Crystal	Space group	System	Functional	Remark	Result
O-deficient site (V_O) with added N close to the a-HfO2/a-InGa3Zn2O8 interface	-	0.7 Å from interface 1 on the amorphous InGa3Zn2O8 side	DFT-HSE06	one site in one model; the glass itself may hold the carrier; includes a wider rearrangement of the stack; an unsure charge correction; this method missed its lab check	thermodynamic transition level ε(+5/+3) relative to the valence band maximum of amorphous InGa3Zn2O8 2.35 eV
a shorted capacitor of polar (Pca21) Hf0.5Zr0.5O2 (001) between Ti-ended TiN(111) electrodes	-	8 cation planes thick, ordered alloy, at +1% biaxial strain, rock-salt TiN strained to fit the film, abrupt single-domain model, polarization counted from cubic fluorite, at the interface that the polarization points away from	r2SCAN+rVV10	not checked against measurements	interfacial separation (outermost film cations to first electrode plane) 2.76 Å; buckling of the first electrode layer 0.17 Å; Bader charge per unit area of the electrode half nearer the interface 6.11 e/nm²; mean Bader charge q_Bader of the film's outermost O -1.41 e; greatest out-of-plane protrusion of the film's O atoms past its interfacial cation layer 1.65 Å
Hf(NEtMe)4 adsorbed on bare β-Si3N4(0001)	-	undissociated, 0.67 molecules/nm²	ωB97M-V//r2SCAN+rVV10	not checked against measurements; partly dissociated, with a bond stretched by over 18%; the surface is metastable, as it has a lower form	adsorption energy E_ads (negative = exothermic) -8.82 eV
bare monoclinic ZrO2(-111)	-	one impact of a neutral 25 eV Ar atom, incident along the normal, on a line that passes 0.79 Å from O 1.2 Å below the top and 1.61 Å from Zr 1.2 Å below the top, slab at 0 K	r2SCAN molecular dynamics	one trajectory, not a mean	largest depth attained by Ar along the inward normal from the uppermost host atom (negative above it) 0.81 Å; minimum projectile–O distance along the trajectory 1.72 Å; minimum projectile–Zr distance along the trajectory 1.87 Å; maximum E_recoil over all O atoms of the slab 7.63 eV; maximum E_recoil over all Zr atoms of the slab 3.92 eV
gallium monoarsenide	-	Au substitutional on Ga, net magnetization 2 μB (q = 0), 1 μB (q = -1)	r2SCAN + one-dimensional multiphonon theory with HSE06 coupling	the spin is unsure; from an extrapolated curve; other routes probably dominate; such values missed their lab check badly, and real capture can be far faster	direct MPE hole capture cross section at 300 K (initial charge -1) 1.1e-15 cm²
amorphous In-Ga-Zn oxide (In:Ga:Zn = 1:2:1)	-	O atom (bonded to 2 Ga and 1 Zn; 2.91 Å from the defect) at an O vacancy holding one H (charge +1; as H on metal; the missing O was bonded to 1 In and 2 Ga; nearest metals Ga at 1.8 Å, Ga at 2.2 Å, In at 3.3 Å, In at 3.4 Å and Ga at 3.5 Å)	HSE06 on r2SCAN geometries	such values missed their lab check; a learned potential made the glass	¹⁷O C_Q 5.84 MHz
β-Ga2O3	C2/m	Cr on Ga's site, charge +3, on the Ga site with 4 O at 1.84 to 1.87 Å, atom: Ga with 6 O at 1.88 to 2.37 Å, 3.6 Å from the defect	r2SCAN ΔSCF	such values missed their lab check, which had only other elements	gallium 2p core-electron binding energy minus its value at the same site in the defect-free lattice 1.09 eV; Ga 2p core-level binding energy shift relative to the average over Ga sites in the perfect crystal 1.04 eV; initial-state component of the gallium 2p XPS chemical shift, referenced to the same crystallographic site in the defect-free host 1.13 eV; final-state contribution to the Ga 2p core-level shift relative to the same site in the perfect crystal -0.04 eV
gaseous In(OEt)	-	name: ethoxoindium	binary-encounter-Bethe (BEB) theory on G0W0 levels//ωB97X-D3(BJ)	not checked against measurements	peak position of the electron-impact ionization cross section 78 eV
product complex of the gas-phase ligand exchange Pt(MeCp)(CH3)3 + TiCl4 → Pt(MeCp)(CH3)2Cl + Ti(CH3)Cl3	-	spin multiplicity 1	ωB97X-D3(BJ)	-	distance between the Ti and C atoms that become bonded in the reaction 2.05 Å; Ti-C MBO (bond formed on reaction) 1.22
dissociation of adsorbed IrCl(CO)3 into adsorbed IrCl(CO)2 and CO on the Al/Ir-terminated IrAl(110) surface bearing 2.0 CH3CH(CH2)CH3 per nm²	-	periodic surface cell of 1.02 square nanometres	optB88-vdW//rev-vdW-DF2	the same calculation in rev-vdW-DF2 missed its lab check on clean surfaces' barriers; a bond is so stretched that an adsorbate may be little more than its pieces; an adsorbed state may be short-lived; it may split as it lands; further bonds break past the saddle	forward activation barrier from the adsorbed reactant 0.35 eV
reaction Sc(MeCp)3(g) + SiH3Cl(g) → ScSi(s) + 3 cyclo[C(CH2)CHCHCHCH](g) + 5/2 H2(g) + HCl(g)	-	-	rev-vdW-DF2	this method missed its lab check, putting depositions too far uphill	electronic reaction energy ΔE_r 6.14 eV; reaction Gibbs energy at 200 °C with all gaseous species at partial pressures of 1 bar 2.67 eV; reaction Gibbs energy at 300 °C with all gaseous species at partial pressures of 1 bar 2.06 eV; reaction Gibbs energy at 400 °C with all gaseous species at partial pressures of 1 bar 1.45 eV
amorphous HfO2 surface at a coverage of 6.7 F atoms per nm²	-	surface F atom (bonded to Hf; accepting an H bond from O; 1.6 Å below the adsorbate-free surface's top heavy atom) beside intact adsorbed H2O, surface concentration Γ = 0.84 nm⁻²	HSE06 ΔSCF on r2SCAN+rVV10 geometries	its lab check passed, but had no case like this; one small patch, and a learned potential made the glass; the surface is metastable, as it has a lower form; a bond of the surface opens	E_B(F 1s) (adsorbate-free surface E_vac = 0, calibrated to one experimental line) 690.88 eV
GaAlSb2	P-4m2	S substitutional on Sb, ordered alloy, elemental reference states for all atomic chemical potentials	rev-vdW-DF2 with HSE06 band edges	not checked against measurements	midgap formation energy -0.67 eV; q minimizing the formation energy E_f(q) at E_F = E_g/2 above the VBM 1 e
reaction Al(CH3CH(CH2)CH3)(iPr-amd)* → Al(CH3CH(CH2)CH3)* + iPr-amd* on Al-terminated NiAl(100)	-	iPr-amd: N,N'-diisopropylacetamidinate	harmonic transition-state theory on optB88-vdW//rev-vdW-DF2	the same calculation in rev-vdW-DF2 missed its lab check on barriers; DFT didn't follow the whole path	log10 of the forward rate constant in s⁻¹ at 200 °C 3.0; log10 of the forward rate constant in s⁻¹ at 300 °C 4.8; log10 of the forward rate constant in s⁻¹ at 400 °C 6.1; base-10 logarithm of the per-site reverse rate constant in s⁻¹ at 300 °C and unit coverages -0.3
a-InGaZnO (In:Ga:Zn = 4:1:1)	-	mean spectrum of 56 random O atoms, defect-free, 1 eV broadening, energy axis calibrated against the measured ZnO peak	r2SCAN with a full core hole	such values missed their lab check; a learned potential made the glass	O K-edge XANES onset energy at σ = 0.25 Mb 531.71 eV; centroid energy of the O K-edge absorption spectrum between 528 and 548 eV 538.33 eV; X-ray absorption peak energy E_p (O K edge, 1st of 2 peaks) 533.8 eV; O K-edge XAS peak position (peak 2 of 2) 537.6 eV
Rh(C2H4)2 adsorbed on the AlCl-precovered (5.9 nm⁻²), Al/Rh-terminated RhAl(110) surface	-	periodic surface cell of 1.01 square nanometres	optB88-vdW//rev-vdW-DF2	the same calculation in rev-vdW-DF2 missed its lab check on clean surfaces	formation energy w.r.t. Rh(s) + CH4(g) + H2(g) 2.65 eV; change in E_ads with respect to the pristine surface (positive = less strongly bound) -0.47 eV
one CO molecule on free-standing monolayer 1H-MoS2 with a hole of one ring (three Mo and three S columns)	-	-	RPBE-D3(0) on r2SCAN+rVV10 geometries	r2SCAN+rVV10 missed its lab check on the few such cases measured; the empty sheet may be in a higher spin state; one such state, which may not be the lowest	chemisorbed-state energy referenced to the gas phase -1.55 eV
reaction Ni(CH2CHCH2)(Cp)* → Ni(Cp)* + CH2CHCH2* on Ni-terminated δ-Ni2Si(100) (axes b < a < c) precovered with 13.4 Si per nm²	-	periodic surface cell of 1.05 square nanometres	optB88-vdW//rev-vdW-DF2	the same calculation in rev-vdW-DF2 missed its lab check on clean surfaces' barriers; the surface itself rearranges; it binds differently on the clean surface; the clean surface's value is doubtful	transition-state destabilization relative to the clean surface, both energies referenced to the gas (positive = less stable) 0.73 eV
monolayer GaSe on a polar monolayer of α-In2Se3-type Al2Se3	-	1×1 on 1×1 cells, the polar layer strained to fit, as the polar layer's dipole switches from away from GaSe to toward it	rev-vdW-DF2	not checked against measurements; sensitive to the choice of valence shells	ΔE per unit area 0.69 meV/Å²
non-crystalline TiO2	-	reaction Ti-O + CH3OH → Ti-OCH3 + H-O of one molecule with one Ti-O bond, attack at the Ti of one TiO5 unit, 1.93 Å bond picked for low final-state energy, leaving O shared by 2 Ti with a bridging angle of 155°	rev-vdW-DF2 on r2SCAN+rVV10 geometries	not checked against measurements; a learned potential made the glass; other bonds change too; the search is unsure in glasses with a metal; includes a lasting rearrangement of the glass	encounter complex energy relative to the infinitely separated molecule and glass -0.07 eV
a-InGaZnO (In:Ga:Zn = 2:1:3)	-	O atom (bonded to 1 In, 1 Ga and 2 Zn; 2.60 Å from the defect) at interstitial H (charge +1; as a hydroxyl; nearest metals Ga at 2.4 Å, Zn at 2.6 Å, Zn at 2.7 Å, In at 2.7 Å and Ga at 3.0 Å)	DFT-r2SCAN	not checked against measurements; a learned potential made the glass; without the cell's charged background, about 0.2 eV higher per unit of positive charge; with the core hole its sign may differ	initial-state O 1s binding energy relative to the average for oxygen in the defect-free film 0.27 eV; initial-state chemical shift of the O 1s XPS binding energy from the same atom's defect-free value 0.09 eV
the reaction 2 Ni(iPr-amd)2(g) + 7/2 [AlCl3]2(g) + 13/2 H2(g) → Ni2Al3(s) + 4 Al(iPr-amd)Cl2(g) + 13 HCl(g)	-	iPr-amd: N,N'-diisopropylacetamidinate	ωB97M-V with measured sublimation enthalpies and rev-vdW-DF2's formation energy of the solid	this method missed its lab check	ΔH_rxn(298 K) 4.67 eV
solid Pt(C11H21N2)(allyl) (C11H21N2 has SMILES CC(=CC(C)=NC(C)C)[N-]C(C)C)	-	molecular crystal, space group P21/c, 4 formula units per primitive cell, hypothetical packing copied from the Pd analogue	r2SCAN+rVV10//rev-vdW-DF2	the same calculation in rev-vdW-DF2 missed its lab check on differences between like compounds	static sublimation energy without vibrational contributions 126.5 kJ/mol; approximate solid-to-gas enthalpy change at 298 K (static energy change − 2RT) 121.6 kJ/mol
the aqueous cleavage of the Si-O bond of Si(NH2)(OH)2-OSiH3 (a cluster model of silicon oxynitride) by HO2⁻ (keeping its O-O bond)	-	3 further explicit waters, etchant at 1 mol/L, associative path	ωB97M-V/SMD//B3LYP-D4	this method missed its lab check	Gibbs free energy barrier at 25 °C (largest rise from the reactants or any preceding minimum) 44.8 kJ/mol; per-bond log10 TST rate (rate in s⁻¹) for 1 M etchant at T = 25 °C 4.9; per-bond log_10(k_TST/L mol⁻¹ s⁻¹) at 25 °C in the dilute limit 5.8